{"compound": "ordered Ta3Ge0.5Si0.5", "space_group": "Pm-3", "system": "biaxial ε∥ = -1%, (110) plane", "method": "DFT (PBEsol)", "mass per unit volume [g/cm3]": 15.09, "mean nearest-neighbor separation [Å]": 2.591, "minimum first-shell distance around Ge [Å]": 2.830, "longest Ge bond length in the first coordination shell [Å]": 2.867, "out-of-plane strain ε⊥ for the (110) orientation [%]": 0.979}
{"compound": "PtHfS4", "space_group": "P-4m2", "method": "DFT (PBEsol)", "mass per unit volume [g/cm3]": 7.680, "mean nearest-neighbor separation [Å]": 2.533, "cell parameter a [Å]": 4.227, "unit-cell edge length c [Å]": 6.074, "⟨d⟩ from the Pt site to its 8 NNs [Å]": 2.588}